DFT results

According to PBEsol, the (1 0 0) face of Ti4Co (#87) (d_slab = 7.0 Å) has a work function of 3.65 eV.